## Si vacancy on the Si termination of C11b-phase MoSi2(101), ideal cut, lowest-energy termination
RPBE results
remark: the same calculation in r2SCAN missed its lab check on pure metals' adatoms; this ideal face wouldn't be stable in equilibrium; may not be converged with the cell's size
sum of formation and migration energies for diffusion along [010], stoichiometric composition at 300 °C: 2.51 eV
activation energy for diffusion perpendicular to [010] (formation + migration), stoichiometric crystal at 300 °C: 2.86 eV